Simulation summary

With r2SCAN+SOC, we obtain for Cl_C (site 3 of 4) in Ta5Nb2C7 (space group #166) (doped with 4.76% chlorine) a density of states within about 0.4 eV of the Fermi level of 0.313 states/eV per atom.